DFT results

SrAlGeH (P3m1, #156); DFT (r2SCAN); volume: 19.4 Å³ per atom